Simulation summary

Within DFT-PBEsol, a (111) superlattice of rock-salt MgO and CaO (1 and 1 cation planes in turn, stress-free) (remark: not checked against measurements) is found to have an energy relative to 0.5 rock-salt MgO + 0.5 rock-salt CaO of 156.2 meV per formula unit.